DFT results

At the DFT-LDA level, SrPtGe3 in I4mm shows a volume of 19.7 Å^3/atom.